First-principles data

crystal; space group; case; method; remark; result
ZnO (P63mc) with In on 2.78% of the Zn sites (1.2×10²¹ cm⁻³); -; periodic array of neutral dopants, at the undoped r2SCAN lattice, no spin-orbit coupling; LAK on r2SCAN geometries; the same calculation in HSE06 missed its lab check; "Fermi level with the valence band maximum set to zero 2.493 eV; optical band gap widening 1.167 eV; optical effective mass of the conduction electrons 0.478 m_0; bare plasma energy 1.84 eV"
amorphous SiO2 with 4.1 OH per nm²; -; "reaction [C4H9O3P]H* + RuCp2 → [C4H9O3P]Ru(C5H5)* + CpH (RuCp2 = bis(cyclopentadienyl)ruthenium) at a full inhibitor layer of butylphosphonic acid (bound by BuPO3H2 + OH* → PC4H10O3* + H2O; 3.4 per nm²), 1.45 nm² cell, gas at 10 Pa"; transition-state theory on ωB97M-V//r2SCAN+rVV10; "not checked against measurements; one patch of a glass that a learned potential made; the slab has a lower form; with estimated vibrations"; "log10(net TOF / s⁻¹) at 150 °C, without competing reactions -22.8; log10(net TOF / s⁻¹) at 250 °C, without competing reactions -18.6; log10(net TOF / s⁻¹) at 350 °C, without competing reactions -15.7"
perovskite-type CaTiO₃; -; (001) film clamped to the lattice of SrMoO3, space group Pmn21, pseudocubic axes a ≤ b; r2SCAN+rVV10; not checked against measurements; "mean polar off-centring of titanium along the a axis 0.151 Å; b component of the average Ti polar displacement 0.151 Å; average polar displacement of Ti along c 0.000 Å"
am-InGaZnO₄; -; "O atom (bonded to 3 Ga; 2.92 Å from the defect) at an O vacancy (charge 0; the missing O was bonded to 2 Ga and 1 Zn; nearest metals Ga at 2.3 Å, Zn at 2.7 Å, Ga at 3.1 Å, Ga at 3.2 Å and Zn at 3.5 Å)"; DFT-r2SCAN; "such values missed their lab check; a learned potential made the glass; includes a lasting rearrangement of the glass"; "nuclear quadrupole coupling constant C_Q of ¹⁷O 5.28 MHz; asymmetry parameter of the nuclear quadrupole interaction 0.38"
amorphous oxide with a metal composition of In:Ga:Zn = 2:1:1; -; "O atom (bonded to 3 In; 3.53 Å from the defect) at an O vacancy holding two H (charge 0; as two H on metals; the missing O was bonded to 3 In and 1 Zn; nearest metals In at 2.0 Å, In at 2.2 Å, In at 2.3 Å, Zn at 3.1 Å and Ga at 3.6 Å)"; DFT-r2SCAN; "such values missed their lab check; a learned potential made the glass"; "nuclear quadrupole coupling constant C_Q of ¹⁷O 3.29 MHz; asymmetry parameter of the nuclear quadrupole interaction 0.45"
clean Ru(0001); -; "surface Ru atom (bonded to H and 9 Ru; level with the adsorbate-free surface's top heavy atom; one of 2 alike) beside reacted RuCp2 (split into C10H9Ru (on Ru) and H (on Ru)), θ = 0.99 nm⁻²"; r2SCAN ΔSCF on r2SCAN+rVV10 geometries; "its lab check passed, but had no case like this; other products may be lower"; "Fermi-referenced Ru 3d5/2 XPS binding energy calibrated to a single measured peak 279.64 eV; Ru 3d5/2 binding energy shift relative to the substrate peak -0.36 eV; Ru 3d5/2 BE shift from the substrate line (initial-state part only) -0.28 eV; Ru 3d5/2 final-state shift vs. the substrate line -0.08 eV"
gas-phase dissociation GeMe(CF3) → GeMe + CF3; -; -; B2GP-PLYP-D3(BJ)//ωB97X-D3(BJ); not checked against measurements; BDE at 0 K 2.76 eV
antipolar Hf₀.₅Zr₀.₅O₂, orthorhombic, SG 61 (Pbca); -; coherent with the (001) plane of the polar phase at -2% biaxial strain, in its own most stable orientation, one SQS supercell (Hf₁₆Zr₁₆O₆₄); DFT-r2SCAN; not checked against measurements; total energy difference with respect to the Pca2_1 ferroelectric film -41.4 meV per formula unit
clean Al(111); -; intact adsorbed TiCl4, θ = 0.91 nm⁻²; r2SCAN on r2SCAN+rVV10 geometries; -; Φ (with adsorbate) 4.97 eV
Hf(NMe2)4 adsorbed on Si0.5Ge0.5(100), with OH on each dimer's Si and H on its Ge, on alternate sides of the row; -; coverage 0.82 per nm², reacted: HfC8H25N4 (with H from the surface, on O); r2SCAN+rVV10; "not checked against measurements; one random arrangement of the alloy; other products may be lower"; reactive adsorption energy E_ads vs. gas-phase adsorbate (more negative = stronger binding) -2.48 eV
AlN(0001) surface with three F atoms per four surface Al atoms; -; Cl atom (bonded to Al of the surface) of reacted AlCl3 (split into AlCl2 (on Al and F) and Cl (on Al)), θ = 1.00 nm⁻²; HSE06 ΔSCF on r2SCAN+rVV10 geometries; "not checked against measurements; the slab has an unscreened polarization field; other products may be lower"; Cl 2p3/2 binding energy minus that of Cl bonded to Al in gaseous AlCl₃ -1.87 eV
gaseous YCp3⁻; -; doublet, anion of: tris(cyclopentadienyl)yttrium; ωB97X-D3(BJ); more diffuse functions might bind the anion more; "Hirshfeld partial charge on yttrium 0.38 e; charge on each cyclopentadienyl moiety by Hirshfeld partitioning -0.46 e; Hirshfeld ρs(Y) 0.58; Hirshfeld spin population on each cyclopentadienyl ligand 0.14"
NH₃* dissociation to NH₂* + H* on the RhAl(110) surface exposing both Al and Rh; -; -; r2SCAN+rVV10//rev-vdW-DF2; not checked against measurements; energy change of the surface reaction, each species adsorbed on its own -0.17 eV
chlorinated m-HfO₂(1̄11) (2.3 terminal Cl/nm², 6.9 bridging Cl/nm²); -; reaction Cl* + SiMe3(NMe2) → NMe2* + SiMe3Cl (SiMe3(NMe2) = (dimethylamino)trimethylsilane), 1.31 nm² supercell, gas pressure 10 Pa; transition-state theory on optB88-vdW//r2SCAN+rVV10; "not checked against measurements; includes the strain of a crowded layer"; log10 k_des (k_des in s⁻¹) for the gaseous product at 250 °C 11.9
self-adatom on bcc Mo(111); -; ideal unreconstructed surface, larger cell, N_sites = 135; DFT-PBEsol; "the same calculation in r2SCAN missed its lab check; this ideal face wouldn't be stable in equilibrium"; migration activation energy 2.04 eV
diamond (C); -; Feᵢ defect, defect charge +1, spin magnetic moment 1 μB; DFT-r2SCAN; -; "iron–carbon separation for the 5th to 6th closest neighbouring carbon atoms 1.86 Å; radial spring constant between iron and the 5th to 6th closest carbon atoms 16.1 eV/Å²; separation between iron and its 7th closest neighboring carbon atom 1.87 Å; Fe–C stretching force constant for the 7th nearest C atom 14.5 eV/Å²; separation between iron and its 8th closest neighboring carbon atom 1.95 Å; Fe–C stretching force constant for the 8th nearest C atom 13.9 eV/Å²"
SiO₂ glass with six Si atoms per OH group (represented by Si₃₆O₇₅H₆); -; reaction Si-O + HCl → Si-Cl + H-O of one molecule with one Si-O bond, breaking one 1.64 Å bond, chosen for its low saddle-point energy, between an attacked Si with 4 O ligands and a leaving O linking 2 Si at an angle of 125°; r2SCAN+rVV10; "this method missed its lab check on reaction energies; the glass is a bond-switching model"; "free energy change of the reaction at 25 °C with every gaseous species at 1 bar 0.74 eV; free energy change of the reaction at 400 °C with every gaseous species at 1 bar 1.31 eV; free energy change of the reaction at 900 °C with every gaseous species at 1 bar 2.03 eV"
amorphous oxide with a metal composition of In:Ga:Zn = 1:3:2; -; "O atom (bonded to 2 In and 1 Ga; 2.99 Å from the defect) at interstitial H (charge -1; as a hydroxyl; nearest metals Ga at 2.4 Å, Ga at 2.5 Å, Ga at 2.5 Å, Ga at 2.7 Å and In at 3.3 Å)"; DFT-r2SCAN; "not checked against measurements; a learned potential made the glass; it may ionize in a larger cell; metals trap two of the electrons, and in HSE06 such forms are almost never as stable as charge +1; without the cell's charged background, about 0.2 eV higher per unit of positive charge; with the core hole its sign may differ"; "initial-state O 1s core-level shift (CLS) from the mean O binding energy in the defect-free film -0.57 eV; initial-state ΔBE(O 1s) vs. the same atom without the defect -0.59 eV"
gaseous BMe3(AsH3); -; -; PBE0-D3(BJ); -; "total dipole moment 0.20 D; HOMO energy, E_HOMO -7.91 eV; calculated ε_LUMO − ε_HOMO 7.47 eV; ZPE 356.0 kJ mol⁻¹; S⦵(298 K) 447 J/(mol K); ω of the strongest IR band (harmonic) 1326 cm⁻¹"
the gas-phase reaction cyclo[CH(SiI3)CHCHCHCH] → cyclo[C(SiI2)CHCHCHCH] + HI; -; -; transition-state theory on PBE0-D3(BJ) with Lindemann falloff; "the same calculation in ωB97M-V missed its lab check on main-group rates; the saddle lies below the separated products"; log10 k (s⁻¹) at 300 °C in 100 Pa N₂ -10.0
layered hexagonal (held flat) GaN with Y on 8.33% of the cation sites; -; stress-free, one quasi-random Ga44Y4N48 cell; DFT-PBEsol; not checked against measurements; relative energy with respect to the wurtzite phase 391.6 meV per formula unit
first TS of Si-N bond scission by HF in aqueous solution (Si(NH₂)F₂-NH₂ cluster model of silicon nitride); -; "3 further explicit waters, etchant at 1 mol/L, associative path; at this point: Si-O forms and H transfer"; ωB97M-V/SMD//B3LYP-D4; -; "WBI of the Si–N bond to the leaving group 0.84; intrinsic atomic orbital (IAO) charge on the Si center 1.99 e; partial charge on the leaving nitrogen from intrinsic atomic orbital analysis -1.04 e; Wiberg bond order of the Si–O bond being formed 0.03"
alpha-Ga2O3; R-3c; Na on Ga's site; r2SCAN with HSE06 band edges; a further charge may be stable; "highest thermodynamically stable charge state 2 e; minimum stable charge state -2 e"
gas-phase elimination of an atomic chlorine anion from MoF₄Cl₂⁻ to leave MoF₄Cl; -; -; ωB97M-V//ωB97X-D3(BJ); not checked against measurements; dissociation energy D_0 2.75 eV
B20 PtAl; P2₁3, no. 198; -; DFT-PBEsol; not checked against measurements; "λep 0.138; electron–phonon transport coupling parameter 0.141; logarithmic mean phonon energy, ω_log 13.9 meV"
elementary step SiHF₃* → SiHF₂* + F* over the silicon-terminated (021) facet of C49-phase TiSi₂ (axis convention a < c < b); -; -; harmonic transition-state theory on rev-vdW-DF2; this method missed its lab check on barriers; "log10 k_fwd (s⁻¹) at 200 °C 5.8; log10 k_fwd (s⁻¹) at 300 °C 6.7; log10 k_fwd (s⁻¹) at 400 °C 7.4; base-10 logarithm of the per-site reverse rate constant in s⁻¹ at 300 °C and unit coverages 4.6; log10 of the probability of reaction per surface impingement from the gas at 300 °C -6.8"
amorphous In-Ga oxide (In:Ga = 3:1); -; "O atom (of a hydroxyl; neighbours In at 2.14 Å (which has 6 O), In at 2.31 Å (6 O); H at 0.968 Å; 0.97 Å from the defect) at interstitial H (charge -1; as a hydroxyl; nearest metals In at 2.6 Å, Ga at 2.8 Å, Ga at 2.8 Å, In at 2.9 Å and Ga at 3.0 Å)"; r2SCAN ΔSCF; "a learned potential made the glass; it may ionize in a larger cell; metals trap two of the electrons, and in HSE06 such forms are almost never as stable as charge +1; without the cell's charged background, about 0.2 eV higher per unit of positive charge"; O 1s binding energy relative to the average for oxygen in the defect-free film 1.13 eV
the gas-phase reaction CH3CHNH → CH3CN + H2; -; -; r2SCAN+rVV10//PBE0-D3(BJ); not checked against measurements; ΔrH(298 K) 47.1 kJ mol⁻¹
amorphous oxide with a metal composition of In:Ga:Zn = 1:4:1; -; "O atom (bonded to 2 In, 1 Ga and 1 Zn; 3.62 Å from the defect) at an O vacancy (charge 0; the missing O was bonded to 3 Ga; nearest metals Ga at 1.5 Å, Ga at 1.7 Å, Ga at 2.3 Å, Ga at 3.1 Å and Zn at 3.1 Å)"; DFT-r2SCAN; "such values missed their lab check; a learned potential made the glass"; "nuclear quadrupole coupling constant C_Q of ¹⁷O -3.15 MHz; asymmetry parameter of the nuclear quadrupole interaction 0.62"
oxygen vacancy (V_O) in amorphous indium gallium zinc oxide with In:Ga:Zn = 3:2:1; -; Fermi level at the conduction band minimum (CBM), statistics over 32 possible electron trap sites; DFT-HSE06; "a learned potential made the glass; not checked against measurements"; "proportion of sites with a stable charge of +2 84 %; proportion of sites with a stable charge of 0 16 %"
gas-phase ion-pair formation e⁻ + MoMeCl4 → MoCl4⁻ + CH3⁺ + e⁻; -; -; B2GP-PLYP-D3(BJ)//ωB97X-D3(BJ); not checked against measurements; 0 K thermochemical threshold energy 8.19 eV
pair of neutral Al and Bi atoms in vacuum; -; lowest state identified, spin-unrestricted SCF; scalar-relativistic r2SCAN; -; "net number of unpaired electrons at 2 Å 0.00; net number of unpaired electrons at 2.2 Å 2; net number of unpaired electrons at 2.4 Å 2"